Calculated properties

an O vacancy plus F close to the interface between amorphous SiO2 and β-phase Ga2O3(-201) (β-Ga2O3, 1.0 Å from interface 1) was studied in HSE06 (remark: one site in one model; not checked against measurements), where its binding energy (positive if bound) relative to interstitial F 6.3 Å into the β-Ga2O3 (Fermi level at the VBM of β-Ga2O3) equals 4.23 eV, its binding energy (positive if bound) relative to interstitial F 6.3 Å into the β-Ga2O3 (Fermi level at mid-gap of β-Ga2O3) equals 4.23 eV and its binding energy (positive if bound) relative to interstitial F 6.3 Å into the β-Ga2O3 (Fermi level at the CBM of β-Ga2O3) equals 0.81 eV.